Simulation summary

LaPd2SbAs [Cmcm] by hybrid DFT (HSE06) => formation energy -1.1 eV per atom